As1 K1 Mg1 O4 (P2₁, monoclinic); TASK; calculated direct–fundamental bandgap difference (TASK): 0.00 eV